Calculated properties

With r2SCAN meta-GGA, we obtain for IrPtSn4Sr2 (space group Amm2) a density of states at the Fermi level with spin-orbit coupling of 0.37 per eV per atom. With r2SCAN meta-GGA, we obtain for IrLa4Pd (space group C2/c) a density of states at the Fermi level with spin-orbit coupling of 1.03 per eV per atom. With r2SCAN meta-GGA, we obtain for Hf2RhAu6 (space group C2/m) a density of states at the Fermi level with spin-orbit coupling of 0.35 per eV per atom. With r2SCAN meta-GGA, we obtain for InIrTi4 (space group C2/m) a density of states at the Fermi level with spin-orbit coupling of 0.60 per eV per atom. Calculations on BeRbTe3Ti (space group P2_1/m) with r2SCAN+rVV10 yield a density of states at the Fermi level with spin-orbit coupling of 0.10 per eV per atom. Calculations on AsRu5Ta2 (space group Pbam) with r2SCAN meta-GGA yield a density of states at the Fermi level with spin-orbit coupling of 0.35 per eV per atom. With r2SCAN meta-GGA, we obtain for AgIrSr5 (space group C2/c) a density of states at the Fermi level with spin-orbit coupling of 0.57 per eV per atom. With r2SCAN meta-GGA, we obtain for BiPd8Se2 (space group P-1) a density of states at the Fermi level with spin-orbit coupling of 0.47 per eV per atom. Calculations on AgCa6Pt2 (space group Immm) with r2SCAN meta-GGA yield a density of states at the Fermi level with spin-orbit coupling of 0.56 per eV per atom. Calculations on Ag2Au9Zn4 (space group P-3m1) with r2SCAN meta-GGA yield a density of states at the Fermi level with spin-orbit coupling of 0.29 per eV per atom. With r2SCAN meta-GGA, we obtain for CSc8Se3Te4 (space group R-3m) a density of states at the Fermi level with spin-orbit coupling of 0.40 per eV per atom. Calculations on Ho3Pt (space group Pnma) with r2SCAN meta-GGA (remark: 4f levels left out) yield a density of states at the Fermi level with spin-orbit coupling of 0.93 per eV per atom. With r2SCAN meta-GGA, we obtain for InIrLa3 (space group Cm) a density of states at the Fermi level with spin-orbit coupling of 0.74 per eV per atom. Calculations on AuBiC2Y4 (space group P-6m2) with r2SCAN meta-GGA yield a density of states at the Fermi level with spin-orbit coupling of 0.38 per eV per atom. Calculations on IrRhSi4Y2 (space group Amm2) with r2SCAN meta-GGA yield a density of states at the Fermi level with spin-orbit coupling of 0.40 per eV per atom and a cohesive energy per atom with spin-orbit coupling (SOC) of 5.79 eV/atom. With r2SCAN meta-GGA, we obtain for C3Hf4Nb2Sn3 (space group C2/c) a density of states at the Fermi level with spin-orbit coupling of 0.37 per eV per atom.